Simulation summary

When thallium gallium selenide in I4/mcm, #140 is calculated with r2SCAN+rVV10, the mean Bader charge (Tl) is 0.58 e, the mean Bader charge (Ga) is 1.07 e and the mean Bader charge (Se) is -0.82 e.

When SnIr2Sr2 in C2/c, #15 is calculated with r2SCAN meta-GGA, the mean Bader charge (Sr) is 1.34 e, the mean Bader charge (Ir) is -1.35 e and the mean Bader charge (Sn) is 0.02 e.

We ran r2SCAN+rVV10 on IrLa2Te in R3m, #160 and found that its mean Bader charge (La) is 1.51 e, its mean Bader charge (Ir) is -1.80 e and its mean Bader charge (Te) is -1.22 e.

When RhMn3 in I4/mmm, #139 is calculated with r2SCAN meta-GGA, the mean Bader charge (Mn) is 0.41 e and the mean Bader charge (Rh) is -1.23 e.

We ran r2SCAN meta-GGA on AlAg6Mg2 in P42/mnm, #136 and found that its mean Bader charge (Mg) is 1.59 e, its mean Bader charge (Ag) is -0.70 e and its mean Bader charge (Al) is 1.02 e.

When Zr2WSi2 in P4/mbm is calculated with r2SCAN meta-GGA, the mean Bader charge (Zr) is 1.47 e, the mean Bader charge (W) is -0.39 e and the mean Bader charge (Si) is -1.28 e.

When PdRhSr2Ba6 in Fm-3m, #225 is calculated with r2SCAN meta-GGA, the mean Bader charge (Ba) is 0.84 e, the mean Bader charge (Sr) is -0.76 e, the mean Bader charge (Rh) is -1.90 e and the mean Bader charge (Pd) is -1.61 e.

We ran r2SCAN meta-GGA on Eu3GdP4O16 in Cm, #8 and found that its mean Bader charge (Eu) is 2.22 e, its mean Bader charge (Gd) is 2.29 e, its mean Bader charge (P) is 3.88 e and its mean Bader charge (O) is -1.53 e.